BEEF-vdW on rev-vdW-DF2 geometries predicts that an ordered monolayer of the phosphonic acid C12H24F3O3P (R-PO(OH)2 → RPO3H* + H*, R = 12,12,12-trifluorododecyl, H* on a surface anion) on bare monoclinic WO3(001) (3.69 molecules per nm², 2 per cell) (remark: not checked against measurements; protons moved, so the layer isn't quite the equation's product) has a per-molecule reaction energy ΔE_r (from the uncoated surface and gaseous reactant, ΔE_r < 0 favorable) of -2.13 eV.
BEEF-vdW on rev-vdW-DF2 geometries predicts that an ordered monolayer of the sulfonic acid C10H5F17O3S (R-SO3H → RSO3* + ½ H2, R = 1H,1H,2H,2H-perfluorodecyl) on bare Cu(111) (3.64 molecules per nm², 2 per cell) (remark: not checked against measurements) has a per-molecule reaction energy ΔE_r (from the uncoated surface and gaseous reactant, ΔE_r < 0 favorable) of -1.59 eV and a work function Φ of the uncoated substrate of 4.97 eV.
optB88-vdW on rev-vdW-DF2 geometries predicts that an ordered monolayer of the amine C12H27N (R-NH2 → RNH2*, R = dodecyl) on bare monoclinic HfO2(001) substrate (coverage 2.53 molecules nm⁻², 2 per surface cell) (remark: not checked against measurements; includes a rearrangement of the surface) has a per-molecule reaction energy ΔE_r (from the uncoated surface and gaseous reactant, ΔE_r < 0 favorable) of -3.01 eV.
r2SCAN+rVV10 on rev-vdW-DF2 geometries predicts that an ordered monolayer of the alcohol C8H18O (R-OH → RO* + H*, R = octyl, H* on a surface anion) on bare Cu2O(111) (3.23 molecules per nm², 1 per cell) (remark: not checked against measurements; a non-stoichiometric surface may be more stable; protons moved, so the layer isn't quite the equation's product; includes a rearrangement of the surface) has a per-molecule reaction energy ΔE_r (from the uncoated surface and gaseous reactant, ΔE_r < 0 favorable) of -1.85 eV.
rev-vdW-DF2 gives an ordered monolayer of the phosphonic acid C2H7O3P (R-PO(OH)2 → RPO3H* + H*, R = ethyl, H* on a surface anion) on bare (0001)-oriented α-Al2O3 substrate (coverage 5.11 molecules nm⁻², 1 per surface cell) (remark: not checked against measurements; protons moved, so the layer isn't quite the equation's product; includes a rearrangement of the surface) a per-molecule reaction energy ΔE_r (from the uncoated surface and gaseous reactant, ΔE_r < 0 favorable) of -3.52 eV and a reaction energy per unit area relative to the uncoated surface and gas-phase molecules (negative = favorable) of -18.0 eV/nm².
r2SCAN+rVV10 on rev-vdW-DF2 geometries gives an ordered monolayer of the thiol C8H18S (R-SH → RS* + ½ H2, R = octyl) on bare W(110) surface (coverage 3.54 molecules nm⁻², 1 per surface cell) (remark: not checked against measurements) a per-molecule reaction energy ΔE_r (from the uncoated surface and gaseous reactant, ΔE_r < 0 favorable) of -3.16 eV and a work function Φ of the uncoated substrate of 5.02 eV.
r2SCAN+rVV10 on rev-vdW-DF2 geometries predicts that an ordered monolayer of the thiol C12H26S (R-SH → RS* + H*, R = dodecyl, H* on a surface anion) on bare anatase TiO2(101) (2.58 molecules per nm², 1 per cell) (remark: not checked against measurements; protons moved, so the layer isn't quite the equation's product) has a per-molecule reaction energy ΔE_r (from the uncoated surface and gaseous reactant, ΔE_r < 0 favorable) of -1.83 eV.
BEEF-vdW on rev-vdW-DF2 geometries gives an ordered monolayer of the carboxylic acid C13H26O2 (R-COOH → RCOO* + ½ H2, R = dodecyl) on bare Ru(0001) surface (coverage 4.54 molecules nm⁻², 2 per surface cell) (remark: not checked against measurements) a per-molecule reaction energy ΔE_r (from the uncoated surface and gaseous reactant, ΔE_r < 0 favorable) of -1.78 eV and a work function Φ of the uncoated substrate of 5.23 eV.
r2SCAN+rVV10 on rev-vdW-DF2 geometries gives an ordered monolayer of the alkene C12H7F17 (Si-H* + R-CH=CH2 → Si-CH2CH2R*, R = 1H,1H,2H,2H-perfluorodecyl) on H-terminated Si(100)-(2×1) (one H per dimer atom) (coverage 3.38 molecules nm⁻², 2 per surface cell) (remark: not checked against measurements) a per-molecule reaction energy ΔE_r (from the uncoated surface and gaseous reactant, ΔE_r < 0 favorable) of -2.36 eV.
r2SCAN+rVV10 on rev-vdW-DF2 geometries gives an ordered monolayer of the sulfonic acid C4H10O3S (R-SO3H → RSO3* + ½ H2, R = butyl) on bare Mo(110) surface (coverage 4.09 molecules nm⁻², 2 per surface cell) (remark: not checked against measurements) a per-molecule reaction energy ΔE_r (from the uncoated surface and gaseous reactant, ΔE_r < 0 favorable) of -3.00 eV and a work function Φ of the uncoated substrate of 4.77 eV.
rev-vdW-DF2 predicts that an ordered monolayer of the silanetriol C11H27NO3Si (O-H* + R-Si(OH)3 → O-Si(OH)2R* + H2O, R = 11-aminoundecyl) on SiO2(101) (α-cristobalite, 4.9 single Si-OH/nm²) (coverage 2.45 molecules nm⁻², 1 per surface cell) (remark: not checked against measurements; the silanes aren't cross-linked) has a per-molecule reaction energy ΔE_r (from the uncoated surface and gaseous reactant, ΔE_r < 0 favorable) of -1.66 eV and a reaction energy per unit area relative to the uncoated surface and gas-phase molecules (negative = favorable) of -4.1 eV/nm².
r2SCAN+rVV10 on rev-vdW-DF2 geometries gives an ordered monolayer of the thiol C12H26S (R-SH → RS* + ½ H2, R = dodecyl) on bare Pt(111) surface (coverage 4.28 molecules nm⁻², 2 per surface cell) (remark: not checked against measurements) a per-molecule reaction energy ΔE_r (from the uncoated surface and gaseous reactant, ΔE_r < 0 favorable) of -2.67 eV and a work function Φ of the uncoated substrate of 5.84 eV.
BEEF-vdW on rev-vdW-DF2 geometries predicts that an ordered monolayer of the thiol C4H10S (R-SH → RS* + ½ H2, R = butyl) on bare Co(0001) surface (coverage 4.76 molecules nm⁻², 1 per surface cell) (remark: not checked against measurements) has a per-molecule reaction energy ΔE_r (from the uncoated surface and gaseous reactant, ΔE_r < 0 favorable) of -1.42 eV and a work function Φ of the uncoated substrate of 5.13 eV.
BEEF-vdW on rev-vdW-DF2 geometries predicts that an ordered monolayer of the carboxylic acid C11H5F17O2 (R-COOH → RCOO* + ½ H2, R = 1H,1H,2H,2H-perfluorodecyl) on unfunctionalized TiN(100) (coverage 3.74 molecules nm⁻², 2 per surface cell) (remark: not checked against measurements) has a per-molecule reaction energy ΔE_r (from the uncoated surface and gaseous reactant, ΔE_r < 0 favorable) of -2.80 eV and a work function Φ of the uncoated substrate of 3.16 eV.
r2SCAN+rVV10 on rev-vdW-DF2 geometries predicts that an ordered monolayer of the thiol C18H38S (R-SH → RS* + ½ H2, R = octadecyl) on bare Ir(111) surface (coverage 4.49 molecules nm⁻², 2 per surface cell) (remark: not checked against measurements; a thicker slab probably binds a little more strongly) has a per-molecule reaction energy ΔE_r (from the uncoated surface and gaseous reactant, ΔE_r < 0 favorable) of -3.38 eV.